## C4H2P2OCl4 (P-42_1m, No. 113)
r²SCAN+rVV10 results
energy offset between the first and second valence bands: 0.00 eV

## C2H12O4S (P2_1/c, No. 14)
r²SCAN+rVV10 results
energy offset between the first and second valence bands: 0.00 eV

## Fr2HgCl2F2 (I4/mmm)
r²SCAN+rVV10 results
energy offset between the first and second valence bands: 0.44 eV

## RbMgIn2Cl5 (Immm, No. 71)
r²SCAN+rVV10 results
energy offset between the first and second valence bands: 0.65 eV

## Rb3Tl2Br9 (P-3m1, No. 164)
r²SCAN+rVV10 results
energy offset between the first and second valence bands: 0.00 eV

## InCrO4F (C2/m)
r²SCAN results
energy offset between the first and second valence bands: 0.04 eV

## C12H30IN6NaO6 (R-3)
r²SCAN+rVV10 results
energy offset between the first and second valence bands: 0.01 eV

## SrNdH5 (I4_1md, No. 109)
r²SCAN results
energy offset between the first and second valence bands: 1.43 eV

## Y2Ag2SeS3 (Cm)
r²SCAN results
energy offset between the first and second valence bands: 0.49 eV

## FrBrF4 (Immm)
r²SCAN results
energy offset between the first and second valence bands: 0.28 eV

## K3Zn2Cl2F5 (I4/mmm, No. 139)
r²SCAN results
energy offset between the first and second valence bands: 0.29 eV

## AlSnO(BO3) (Pnma)
r²SCAN results
energy offset between the first and second valence bands: 0.23 eV

## Ba2ZrW2N6 (R-3m, No. 166)
r²SCAN results
energy offset between the first and second valence bands: 0.37 eV

## CsKNaSb (P-3m1, No. 164)
r²SCAN+rVV10 results
energy offset between the first and second valence bands: 0.00 eV

## K2PdBrF3 (Amm2)
r²SCAN results
energy offset between the first and second valence bands: 0.71 eV

## C11H16N2O3 (P-1)
r²SCAN+rVV10 results
energy offset between the first and second valence bands: 0.19 eV

## MgHf2O5 (Cmcm, No. 63)
r²SCAN results
energy offset between the first and second valence bands: 0.18 eV

## Cs2Cd3Te4 (Ibam)
r²SCAN+rVV10 results
energy offset between the first and second valence bands: 0.03 eV

## GaAsO3 (Pcca, No. 54)
r²SCAN results
energy offset between the first and second valence bands: 0.15 eV

## RbTaMoO6 (Imma)
r²SCAN results
energy offset between the first and second valence bands: 0.00 eV

## BaCeV2O8 (P-3m1)
r²SCAN results
energy offset between the first and second valence bands: 0.06 eV

## Zn3Sn2O7 (Cmc2_1, No. 36)
r²SCAN results
energy offset between the first and second valence bands: 0.01 eV

## K3OAt (Pm-3m)
r²SCAN+rVV10 results
energy offset between the first and second valence bands: 0.00 eV

## RbKLiAs (R3m, No. 160)
r²SCAN+rVV10 results
energy offset between the first and second valence bands: 0.00 eV

## Ba3Al2N4 (Pnna, No. 52)
r²SCAN results
energy offset between the first and second valence bands: 0.00 eV

## Sr2Pa2O5Se2 (I4/mmm, No. 139)
r²SCAN results
energy offset between the first and second valence bands: 0.00 eV

## Cs2KCl3 (P-3m1, No. 164)
r²SCAN+rVV10 results
energy offset between the first and second valence bands: 0.00 eV

## NaLi2Mg2SbO6 (C2/m, No. 12)
r²SCAN results
energy offset between the first and second valence bands: 0.06 eV

## Ag3SbO4 (P4_122, No. 91)
r²SCAN results
energy offset between the first and second valence bands: 0.00 eV

## MgSe2 (R-3m, No. 166)
r²SCAN results
energy offset between the first and second valence bands: 0.37 eV

## CaY2Te4 (Imma, No. 74)
r²SCAN+rVV10 results
energy offset between the first and second valence bands: 0.01 eV

## NaPb2IO6 (P2_1/c, No. 14)
r²SCAN results
energy offset between the first and second valence bands: 0.00 eV